| Compound | Space group | Case | Functional | Remark | Result |
|---|---|---|---|---|---|
| rhombohedral Al2AsP | R3m, #160 | (11-20) face, 5.9 Å film | hybrid DFT (HSE06) | - | valence band maximum below the vacuum level 5.91 eV |
| tetragonal SiS2 | I-42d | (110) surface, 10.0 Å film | DFT-PBE | - | valence band maximum below the vacuum level 6.76 eV |
| half-Heusler PdSnZr | - | neutral Pd_i center, 24-atom cell, from the pure elements | MACE-MPA-0+D3(BJ) (machine-learned potential) | - | ΔEf -0.30 eV |
| GaAlSb2 | Cm | - | MACE-MPA-0 (machine-learned potential) | without LO-TO splitting | highest-frequency Γ mode without LO–TO splitting 201 cm⁻¹ |
| Ni3Si | P4/mmm | neutral Si vacancy, under +2% of biaxial strain in the (001) plane, 32-atom cell | DFT-PBEsol | doubtful | D(E) averaged from about 0.4 eV below to about 0.4 eV above EF 0.773 states/eV per atom; spin polarization near the Fermi level -2.74 % |
| hexagonal MoSeTe | P63mc, #186 | ultrathin sheet, 3 layers | rev-vdW-DF2 | doubtful | electron affinity (EA) 5.51 eV |
| Pb2SSe | P4/mmm | neutral S vacancy, 32-atom cell, from the pure elements | DFT-PBE | doubtful: it includes the strain energy of another functional's geometry | ΔEf 2.02 eV |
| monoclinic Hf2NbTaTe8 | C2/m, #12 | - | rev-vdW-DF2 | - | ΔEf -0.57 eV per atom |